CaInGe2Te4 [R-3m], (01-18) surface; DFT-r2SCAN; E_vac − EF: 4.31 eV
Cs14Ag7Bi6AuCl42 [P-1], (-112) surface; DFT-r2SCAN; specific surface energy: 0.20 J/m^2